| Crystal | Case | Method | Remark | Result |
|---|---|---|---|---|
| bare Ag(111) | ordered monolayer of the sulfonic acid C4H10O3S (R-SO3H → RSO3* + ½ H2, R = butyl), 4.63 molecules per nm², 1 per cell | rev-vdW-DF2 | this kind of calculation missed its lab check; such changes were mostly too negative | change in work function on coating -1.16 eV |
| bare (001) facet of the β polymorph of Mo$_2$N | ordered monolayer of the carboxylic acid C19H38O2 (R-COOH → RCOO* + ½ H2, R = octadecyl), 3.69 molecules per square nanometre, with 2 in the computational cell | r2SCAN+rVV10 on rev-vdW-DF2 geometries | this kind of calculation missed its lab check; r2SCAN+rVV10's magnetism here may be an artefact; such changes were mostly too negative | change in work function on coating -0.82 eV |
| bare TiO$_2$(110) in the rutile structure | ordered monolayer of the phosphonic acid C12H11O3P (R-PO(OH)2 → RPO3H* + H*, R = biphenyl-4-yl, H* on a surface anion), 2.61 molecules per square nanometre, with 1 in the computational cell | rev-vdW-DF2 | this kind of calculation missed its lab check; sensitive to the slab's thickness; such changes were mostly too negative | change in work function on coating (the step in the vacuum level, with no band bending) -1.22 eV |
| pristine (111) facet of Rh | ordered monolayer of the phosphonic acid C6H6F9O3P (R-PO(OH)2 → RPO3H* + ½ H2, R = 1H,1H,2H,2H-perfluorohexyl), 2.3 molecules per square nanometre, with 1 in the computational cell | optB88-vdW on rev-vdW-DF2 geometries | this kind of calculation missed its lab check; such changes were mostly too negative; noisy by about 0.05 eV | change in work function on coating -0.51 eV |
| Al$_2$O$_3$(0001) (α phase, clean surface) | ordered monolayer of the carboxylic acid C12H25NO2 (R-COOH → RCOO* + H*, R = 11-aminoundecyl, H* on a surface anion), 3.41 molecules per square nanometre, with 2 in the computational cell | rev-vdW-DF2 | this kind of calculation missed its lab check; such changes were mostly too negative | change in work function on coating (the step in the vacuum level, with no band bending) -1.40 eV |
| bare GeO$_2$(110) in the rutile structure | ordered monolayer of the amine C4H11N (R-NH2 → RNH2*, R = butyl), 2.8 molecules per square nanometre, with 1 in the computational cell | rev-vdW-DF2 | this kind of calculation missed its lab check; sensitive to the slab's thickness; such changes were mostly too negative | change in work function on coating (the step in the vacuum level, with no band bending) -2.81 eV |
| pristine (111) facet of Pt | ordered monolayer of the amine C18H39N (R-NH2 → RNH2*, R = octadecyl), 5 molecules per square nanometre, with 1 in the computational cell | optB88-vdW on rev-vdW-DF2 geometries | this kind of calculation missed its lab check; such changes were mostly too negative; noisy by about 0.05 eV | change in work function on coating -3.66 eV |
| uncovered (10-10) surface of hexagonal wurtzite-type ZnO | ordered monolayer of the carboxylic acid C7H6O2 (R-COOH → RCOO* + H*, R = phenyl, H* on a surface anion), 2.98 molecules per square nanometre, with 1 in the computational cell | rev-vdW-DF2 | this kind of calculation missed its lab check; such changes were mostly too negative | change in work function on coating (the step in the vacuum level, with no band bending) -0.89 eV |
| 4H-SiC(0001), with one OH on each top Si atom | ordered monolayer of the aminosilane C15H36N2Si (O-H* + R-SiMe2(NMe2) → O-SiMe2R* + HNMe2, R = 11-aminoundecyl), 2.44 molecules per square nanometre, with 1 in the computational cell | optB88-vdW on rev-vdW-DF2 geometries | this kind of calculation missed its lab check; on the hexagonally stacked one of this polytype's two terraces; such changes were mostly too negative; the uncoated slab has two close forms, which differ in work function | change in work function on coating (the step in the vacuum level, with no band bending) 0.60 eV |
| bare SnO$_2$(110) in the rutile structure | ordered monolayer of the phosphonic acid C12H11O3P (R-PO(OH)2 → RPO3H* + H*, R = biphenyl-4-yl, H* on a surface anion), 4.66 molecules per square nanometre, with 2 in the computational cell | BEEF-vdW on rev-vdW-DF2 geometries | this kind of calculation missed its lab check; sensitive to the slab's thickness; such changes were mostly too negative; not every molecule is bonded to the surface; protons moved, so the layer isn't quite the equation's product | change in work function on coating (the step in the vacuum level, with no band bending) -2.51 eV |
| bare Co(0001) | ordered monolayer of the thiol C18H38S (R-SH → RS* + ½ H2, R = octadecyl), 4.76 molecules per nm², 1 per cell | optB88-vdW on rev-vdW-DF2 geometries | this kind of calculation missed its lab check; such changes were mostly too negative; noisy by about 0.05 eV | change in work function on coating -1.82 eV |
| bare CoSi2(111), ending in a Si-Co-Si trilayer | ordered monolayer of the thiol C8H18S (R-SH → RS* + ½ H2, R = octyl), 3.28 molecules per square nanometre, with 2 in the computational cell | rev-vdW-DF2 | this kind of calculation missed its lab check; such changes were mostly too negative | change in work function on coating -1.59 eV |
| pristine (10-10) face of GaN | ordered monolayer of the carboxylic acid C11H5F17O2 (R-COOH → RCOO* + H*, R = 1H,1H,2H,2H-perfluorodecyl, H* on a surface anion), 2.03 molecules per square nanometre, with 1 in the computational cell | rev-vdW-DF2 | this kind of calculation missed its lab check; such changes were mostly too negative | change in work function on coating (the step in the vacuum level, with no band bending) -0.42 eV |
| pristine (110) facet of Mo | ordered monolayer of the carboxylic acid C12H24O3 (R-COOH → RCOO* + ½ H2, R = 11-hydroxyundecyl), 4.77 molecules per square nanometre, with 1 in the computational cell | BEEF-vdW on rev-vdW-DF2 geometries | this kind of calculation missed its lab check; such changes were mostly too negative; a carboxylate has bent over, and binds through its carbon too | change in work function on coating -0.11 eV |